Computed values

Within r²SCAN, tetragonal Pd$_3$Ag$_2$ (space group #123) (under biaxial strain of -1% in the (001) plane) is found to have a lattice constant a of 2.767 Å, a lattice constant c of 20.47 Å, a density of 11.33 g/cm³, a mean distance to the nearest neighbour of 2.767 Å, a shortest distance from Pd to its first shell of neighbours of 2.767 Å and a longest distance from Pd to its first shell of neighbours of 2.847 Å.
monoclinic NiPtBi$_3$ (space group #11) (uniaxial strain ε = +1.5% along [001]) was studied in r²SCAN, where its lattice constant a equals 7.573 Å, its lattice constant b equals 4.041 Å, its lattice constant c equals 7.751 Å, its density equals 12.40 g/cm³, its mean distance to the nearest neighbour equals 2.734 Å and its shortest distance from Ni to its first shell of neighbours equals 2.574 Å.